When the (0001) surface of hcp Rh (space group P63/mmc) (10.8 Å film) is calculated with DFT (LDA), the E_surf is 2.64 J/m². We ran PBE+D3 on Sb_Bi^{0} (next to 4 Se and 2 Te) in a sheet of Bi2InSbTe3Se3 (20 atoms per supercell) and found that its ionization potential (IP) is 5.38 eV. When ThPdSn(1 1 0) (space group F-43m) (slab thickness = 9.5 Å) is calculated with DFT (r2SCAN), the EA is 3.29 eV. When the (100) surface of SiGeO4 (space group P21) (4.4 Å film) is calculated with DFT-PBE, the ionization potential (IP) is 8.43 eV.